The complex formed by C-site P and Si-site P (PC–PSi) in 4H-SiC (4H, q = 0, Cs symmetry) was studied in r2SCAN meta-GGA, where its mean separation of the defect's phosphorus atom from 3 neighbouring carbon atoms equals 1.816 angstrom and its total spin magnetic moment equals 0 μB.